Calculated properties

HSE06 hybrid DFT predicts that Te substituting for Se in Pt3Bi2Se2 [I2_13] (1/8 substitution) has a density of states within about 0.4 eV of the Fermi energy of 0.203 states/eV per atom.
HSE06 hybrid DFT predicts that Lu substituting for Cd in rock-salt CdS [Fm-3m] (6.25% Lu) has a theoretical widest band gap in the vicinity of the Fermi level of 1.210 eV and a theoretical electronic gap between occupied and empty levels of 0.000 eV. In experiments on undoped CdS (P63mc), the band gap is 2.45 eV (298 K).
DFT (PBEsol) predicts that manganese distannide [I4/mcm] has a density of states within about 0.4 eV of the Fermi energy of 0.604 states/eV per atom, a spin polarisation of the electronic states near the Fermi level of -28.39 % and a maximum local spin moment of 2.266 μ_B. Measurements on it find an ordered moment of 2.3 μB (tetragonal, for Mn, neutron diffraction).
vdW-DF3-opt2 gives ScAl2B3N6 [P31m] a theoretical bandgap of 3.56 eV.
DFT-LDA predicts that IrRhPd (10-10) [P-3m1] (9.4 Å thin film) has a density of states within about 0.2 eV of the Fermi energy of 1.473 states/eV per atom.
HSE06 hybrid DFT gives Sr4ZnCdGe4O2S12 [P-4] a theoretical bandgap of 3.65 eV.
HSE12s gives SrPdAuGa2 [Cmme] a density of states within about 0.4 eV of the Fermi energy of 0.418 states/eV per atom.
GAM gives CuAgAl2S2Te2 [P1] a CBM effective mass of 0.17 m_0.
r2SCAN meta-GGA gives MnFe2MgN [P4/mmm] a density of states within about 0.4 eV of the Fermi energy of 0.492 states/eV per atom, a spin polarisation of the electronic states near the Fermi level of -71.66 %, a shear modulus (VRH average) of 61.61 GPa, a Young's modulus (Voigt–Reuss–Hill average) of 162.8 GPa, an elastic constant C11 of 285.6 GPa and an elastic constant C12 of 128.9 GPa.
rVV10 predicts that CoMg4 [Pm-3m] has a max. Γ phonon freq. (computed cell) of 383.5 cm-1 and a Poisson's ratio (Voigt–Reuss–Hill average) of 0.363.
r2SCAN+D3(BJ)-ATM predicts that FrRbO4 (010) [C2/m] (8.5 Å thin film) has an E_surf of 0.33 J m⁻².
r2SCAN+SOC predicts that Rh3Sn (10-10) [P6_3/mmc] (14.5 Å thin film) has an E_surf of 1.43 J m⁻².
r2SCAN meta-GGA predicts that Nb substituting for Cu in delafossite LaCuO2 (1/8 substitution) (remark: doubtful: two programs disagree under PBEsol) has an energy of substitution of 1.28 eV.
r2SCAN meta-GGA gives Mn2VSi [F-43m] (remark: doubtful) a volume of 12.2 Å^3/atom.
DFT (PBEsol) gives Nb4B2SnS [P-6m2] a density of states within about 0.2 eV of the Fermi energy of 0.404 states/eV per atom, a shear modulus (VRH average) of 107.2 GPa, a Young's modulus (Voigt–Reuss–Hill average) of 268.5 GPa, an elastic constant C11 of 295.4 GPa, an elastic constant C12 of 93.67 GPa and an elastic constant C13 of 140.9 GPa.
TM predicts that neutral W on the Zr site in ZrWTi3C5 [R3m] (periodic cell with 40 atoms) has a density of states within about 0.4 eV of the Fermi energy of 0.294 states/eV per atom.